First-principles data

| crystal | symmetry | case | functional | remark | result |
|---|---|---|---|---|---|
| monoclinic hafnium oxide | - | tungsten–silicon defect pair (W(Hf)–Si(Hf)), charge -2, spin 1, about C1 symmetry, nucleus: Si with 3 O at 1.67 to 1.70 Å, part of the defect, 3.66 Å from the atom with the most spin | HSE06 hybrid DFT | may be spin-contaminated | site spin magnetisation (Voronoi-cell integration) -0.598 electrons; Ns↑ − Ns↓ in the atom's PAW sphere -0.173 electrons; p-orbital spin population in the atom's PAW sphere -0.171 electrons; Nd↑ − Nd↓ in the atom's PAW sphere -0.006 electrons |
| 3C-silicon carbide | F-43m | silicon self-interstitial (Si(i)), 3C polytype, charge +3, spin 1/2, about C3v symmetry, nucleus: C with 4 Si at 1.87 to 1.91 Å, 4.73 Å from the atom with the most spin, mean of 3 alike | r²SCAN on HSE06 geometries | the cell is far too small for this state | site spin magnetisation (Voronoi-cell integration) 0.004 electrons |